Within LDA, a two-dimensional crystal of ZrSHCl (space group R3m) (2-layer slab) is found to have an effective mass of electrons of 2.90 m_e.
Within r2SCAN, Cu3Ag2(100) (space group P4/mmm) (4.2 Å thick layer) is found to have an avg. NN distance rNN of 2.540 Å, a distance between the top and bottom atomic planes of the slab of 3.003 Å and a separation of the closest pair of atoms of 2.417 Å.
Within SCAN+rVV10, a neutral Nb interstitial in LaNbSi3 (space group P63/mmc) (30-atom cell, from the pure elements) (remark: doubtful: it includes the strain energy of another functional's geometry) is found to have an energy of formation of 4.07 eV.
Within PBEsol, a two-dimensional crystal of CdPb3SSe3 (remark: doubtful) is found to have an electron affinity (EA) of 3.57 eV.
Within r2SCAN, v_Mg⁰ in Al2Ga2Mg (space group I4/mmm) (45-site supercell) is found to have a mean outward relaxation of the nearest neighbours around the defect of -0.007 Å and a maximum atomic displacement in the host lattice of 0.080 Å.
Cd2FeMn7Ta2 (space group Pm) was studied in HSE06, where its computed band-gap energy equals 0.00 eV.
Within PBEsol, GaFeCsF6 (space group P312) (remark: without LO-TO splitting) is found to have a highest phonon wavenumber at q = 0 (without LO–TO splitting) of 492 cm-1.
Ta2BaSe5S (space group Cm) was studied in PBEsol, where its E_f equals -0.89 eV/atom.
Within PBEsol, O_i⁰ in Li14P2N6O3 (space group P-3) (pure-element reservoirs, 25-atom supercell) is found to have an energy of formation of -0.96 eV.
CuAuTiHf(110) (space group P4mm) (11.6 Å thick layer) was studied in HISS, where its computed band-gap energy equals 0.00 eV.
As measured, BaTiO3 (P4mm) has a band gap of 3.05 eV (approximate value). Within GW (G0W0 from r²SCAN), barium titanium oxide (space group C222_1) is found to have a computed largest gap near EF of 3.771 eV and a computed E_gap (HOMO-LUMO) of 3.771 eV.
Within EAM (force field), Ni7Pt3 (space group Pmm2) is found to have an incompressibility of 190 GPa.
The (100) surface of HfPd2Si2 (space group I4/mmm) (5.8 Å film) was studied in r2SCAN, where its electronic DOS in a window of about ±0.2 eV centered on the Fermi energy equals 0.613 states/eV per atom.
Within r²SCAN+rVV10, TaTiO4(010) (space group P2_1/c) (9.4 Å thick layer) is found to have an electron affinity (EA) of 4.10 eV.
Within HSE06, IrCs4O4(010) (space group C2/m) (13.3 Å thick layer) is found to have an E_vac − E_VBM of 3.78 eV.
In5N2As2Sb(010) (space group Cm) (8.0 Å thick layer) was studied in PET-MAD-S 1.6 (machine-learned potential), where its surface energy per unit area equals 0.50 J m-2.